Simulation summary

- lead fluoride sulfate (Pb₂(SO₄)F₂) (C2/c): r2SCAN+rVV10 density 7.10 g/cm³, energy above competing phases -1 meV/atom, cohesive energy 4.42 eV/atom; vs lab value: density 6.96 g/cm³ (grandreefite, single crystal, calculated from X-ray cell)
- beta-sodium diuranate: r2SCAN density 6.57 g/cm³, energy above competing phases -43 meV/atom, cohesive energy 6.02 eV/atom; vs lab value: Na2U2O7 (clarkeite, R-3m): density 6.39 g/cm³
- SnMgNa₂S₄ (C2): r2SCAN+rVV10 density 2.92 g/cm³, energy above competing phases 49 meV/atom, cohesive energy 3.65 eV/atom
- OsGe (P213): r2SCAN density 14.79 g/cm³, energy above competing phases 172 meV/atom, cohesive energy 5.83 eV/atom
- LiSc4Se5S (C2/m): r2SCAN density 4.32 g/cm³, energy above competing phases 26 meV/atom, cohesive energy 4.96 eV/atom, states at Fermi level 0.31 per eV per atom
- AgFe (P4/mmm): r2SCAN density 9.10 g/cm³, energy above competing phases 394 meV/atom, cohesive energy 3.37 eV/atom, states at Fermi level 0.54 per eV per atom
- lanthanum monogermanide (LaGe) (Pnma): PBEsol density 6.78 g/cm³, energy above competing phases 20 meV/atom, states at Fermi level 0.86 per eV per atom
- alpha-silicon nitride: r2SCAN+rVV10 density 3.20 g/cm³, energy above competing phases -515 meV/atom, cohesive energy 6.14 eV/atom; vs lab value: density 3.19 g/cm³ (α), cohesive energy 3993.2 kJ/mol (α)